Simulation summary

Formula	Space group	System	Functional	Result
Sc6Ru5Ge	Immm	neutral Ge-on-Ru antisite (site 3 of 3), 24-atom cell	TM	electronic DOS in a window of about ±0.4 eV centered on the Fermi energy 0.426 states/eV per atom
rhombohedral Zr4NbNi5Sn5	R3m	germanium at the tin position (site 5 of 5), 1 out of 15	BEEF-vdW	electronic DOS in a window of about ±0.4 eV centered on the Fermi energy 0.325 states/eV per atom
tetragonal LaNi4Ge2	I4/mcm	-	PBEsol	electronic DOS in a window of about ±0.4 eV centered on the Fermi energy 0.689 states/eV per atom; G_VRH 39.93 GPa; isotropic Young's modulus in the Voigt–Reuss–Hill (VRH) scheme 110.2 GPa; c11 229.9 GPa; c12 95.98 GPa; c13 124.7 GPa
trigonal Ti3IrRhIn3	P3	ruthenium at the rhodium position, 1 out of 6	PBEsol	electronic DOS in a window of about ±0.4 eV centered on the Fermi energy 0.587 states/eV per atom